{"formula": "bare Pt(111) surface", "case": "surface Pt atom (bonded to 9 Pt, and to Si of the adsorbate; 0.1 Å above the adsorbate-free surface's top heavy atom; one of 2 alike) beside reacted SiH3(NiPr2) (split into C6H14NSi (on Pt) and 3 × H (on Pt)), θ = 0.94 nm⁻²", "xc": "PBEsol ΔSCF on r2SCAN+rVV10 geometries", "remark": "its lab check passed, but had no case like this; other products may be lower", "EB(Pt 4f7/2) (EF = 0, calibrated to one experimental line) [eV]": 71.27, "platinum 4f7/2 core-electron binding energy shift (ΔCEBE) from the same level in the substrate [eV]": 0.21}